[r²SCAN+rVV10] PbWS2Se2 (space group C2/m, no. 12): mass per unit volume = 6.992 g cm⁻³, average nearest-neighbor distance = 2.517 Å, lattice parameter a = 13.08 Å, unit cell dimension b = 3.455 Å, unit cell dimension c = 7.080 Å, β (conventional cell) = 114.5 degrees
[r²SCAN] Ge3Sn4 (space group C2/m, no. 12): mass per unit volume = 6.562 g cm⁻³, average nearest-neighbor distance = 2.849 Å, lattice parameter a = 7.146 Å, unit cell dimension b = 4.129 Å, unit cell dimension c = 12.12 Å, β (conventional cell) = 101.5 degrees
[HSE] ordered Mg0.2Cd0.4Zn0.4O (space group P1, no. 1), atomic ordering with Cm symmetry: mass per unit volume = 5.631 g cm⁻³, average nearest-neighbor distance = 2.019 Å
[rVV10] CoSbSe4 (space group C2/m): mass per unit volume = 5.916 g cm⁻³, average nearest-neighbor distance = 2.497 Å, lattice parameter a = 11.54 Å, unit cell dimension b = 3.751 Å, unit cell dimension c = 6.538 Å, β (conventional cell) = 100.1 degrees
[r²SCAN+rVV10] Tl2Bi2Se5 (space group P-3m1, no. 164): mass per unit volume = 8.040 g cm⁻³, average nearest-neighbor distance = 2.933 Å, lattice parameter a = 4.213 Å, unit cell dimension c = 16.42 Å, mean bond length between the Tl site and its 6 nearest neighbours = 2.992 Å
[r²SCAN] BaCa2CuSnSiO8 (space group P3, no. 143): mass per unit volume = 4.875 g cm⁻³, average nearest-neighbor distance = 1.936 Å, lattice parameter a = 5.568 Å, unit cell dimension c = 7.051 Å, mean bond length between the Cu site and its 6 nearest neighbours = 2.099 Å
[GGA-PBEsol] Hf3Cr5 (space group Cmmm, no. 65) (remark: doubtful): mass per unit volume = 10.98 g cm⁻³, average nearest-neighbor distance = 2.642 Å, lattice parameter a = 6.267 Å, unit cell dimension b = 8.845 Å, unit cell dimension c = 4.339 Å, mean bond length between the Hf site and its 8 nearest neighbours = 2.708 Å
[GGA-PBEsol] Gd6As2P3Te (space group C2/m, no. 12): mass per unit volume = 7.520 g cm⁻³, average nearest-neighbor distance = 2.837 Å, lattice parameter a = 17.83 Å, unit cell dimension b = 4.077 Å, unit cell dimension c = 8.209 Å, β (conventional cell) = 103.6 degrees
[HSE06+D3] neon (space group Im-3m, no. 229) (remark: doubtful: two programs disagree under rVV10): mass per unit volume = 1.850 g cm⁻³, average nearest-neighbor distance = 2.865 Å, lattice parameter a = 3.309 Å, mean bond length between the Ne site and its 8 nearest neighbours = 2.865 Å [experimental value: Ne (fcc, Fm-3m): density = 1442 kg/m³]
[r²SCAN] ordered W0.5Mo0.5S3 (space group P3m1, no. 156): mass per unit volume = 3.567 g cm⁻³, average nearest-neighbor distance = 2.157 Å, lattice parameter a = 6.652 Å, unit cell dimension c = 17.20 Å, average distance from the S site to the atoms in its nearest-neighbour shell = 2.157 Å
[r²SCAN] ordered Zr0.5Ti0.5SnSe (space group P4mm, no. 99): mass per unit volume = 6.960 g cm⁻³, average nearest-neighbor distance = 2.778 Å, lattice parameter a = 3.936 Å, unit cell dimension c = 8.232 Å, mean bond length between the Sn site and its 8 nearest neighbours = 2.911 Å
[r²SCAN+D3(BJ)] ZrSeTe (space group C2): mass per unit volume = 5.774 g cm⁻³, average nearest-neighbor distance = 2.751 Å, lattice parameter a = 13.12 Å, unit cell dimension b = 7.767 Å, unit cell dimension c = 9.390 Å, β (conventional cell) = 134.3 degrees
[GGA-PBEsol] niobium iron antimonide (space group P63mc, no. 186): mass per unit volume = 9.029 g cm⁻³, average nearest-neighbor distance = 2.510 Å, lattice parameter a = 4.186 Å, unit cell dimension c = 6.556 Å, mean bond length between the Nb site and its 14 nearest neighbours = 3.007 Å
[r²SCAN] NaFeO3 (space group R-3, no. 148): mass per unit volume = 3.857 g cm⁻³, average nearest-neighbor distance = 1.916 Å, lattice parameter a = 4.947 Å, unit cell dimension c = 15.46 Å, mean bond length between the Na site and its 6 nearest neighbours = 2.348 Å
[r²SCAN] ordered Sb1.5P2As0.5Al (space group R3m, no. 160): mass per unit volume = 3.585 g cm⁻³, average nearest-neighbor distance = 2.472 Å, lattice parameter a = 3.858 Å, unit cell dimension c = 66.64 Å, mean bond length between the Sb site and its 4 nearest neighbours = 2.940 Å
[r²SCAN] Hf2NbNi4Ge4 (space group Immm, no. 71): mass per unit volume = 10.20 g cm⁻³, average nearest-neighbor distance = 2.455 Å, lattice parameter a = 3.888 Å, unit cell dimension b = 6.386 Å, unit cell dimension c = 12.79 Å, mean bond length between the Nb site and its 6 nearest neighbours = 2.711 Å
[r²SCAN] In2Al2NAs3 (space group P3m1, no. 156): mass per unit volume = 4.884 g cm⁻³, average nearest-neighbor distance = 2.366 Å, lattice parameter a = 3.944 Å, unit cell dimension c = 13.19 Å, mean bond length between the Al site and its 4 nearest neighbours = 2.386 Å
[r²SCAN] LaLuP2 (space group P4/mmm, no. 123), P2/m-type order, 67% pairs of dissimilar atoms: mass per unit volume = 6.308 g cm⁻³, average nearest-neighbor distance = 2.908 Å
[GGA-PBEsol] KAu2AsO4 (space group I222): mass per unit volume = 6.973 g cm⁻³, average nearest-neighbor distance = 1.978 Å, lattice parameter a = 5.551 Å, unit cell dimension b = 6.673 Å, unit cell dimension c = 7.355 Å, mean bond length between the Au site and its 4 nearest neighbours = 2.424 Å
[r²SCAN] Zr7Mn2 (space group C2/m): mass per unit volume = 6.834 g cm⁻³, average nearest-neighbor distance = 2.724 Å, lattice parameter a = 11.07 Å, unit cell dimension b = 3.287 Å, unit cell dimension c = 10.57 Å, β (conventional cell) = 109.0 degrees
[r²SCAN] NbMnC (space group P-62m, no. 189): mass per unit volume = 8.505 g cm⁻³, average nearest-neighbor distance = 2.229 Å, lattice parameter a = 5.936 Å, unit cell dimension c = 3.069 Å, mean bond length between the Nb site and its 11 nearest neighbours = 2.502 Å
[HSE] Ag2UF8 (space group I4/mmm, no. 139): mass per unit volume = 5.274 g cm⁻³, average nearest-neighbor distance = 2.196 Å, lattice parameter a = 5.944 Å, unit cell dimension c = 10.80 Å, mean bond length between the Ag site and its 8 nearest neighbours = 2.594 Å
[r²SCAN+rVV10] In2TiSe3 (space group P21/m, no. 11): mass per unit volume = 5.767 g cm⁻³, average nearest-neighbor distance = 2.693 Å, lattice parameter a = 7.752 Å, unit cell dimension b = 3.744 Å, unit cell dimension c = 10.29 Å, β (conventional cell) = 97.18 degrees
[HSE] SrMg5Se6 (space group C2/m): mass per unit volume = 4.287 g cm⁻³, average nearest-neighbor distance = 2.690 Å, lattice parameter a = 6.868 Å, unit cell dimension b = 11.92 Å, unit cell dimension c = 6.857 Å, β (conventional cell) = 109.5 degrees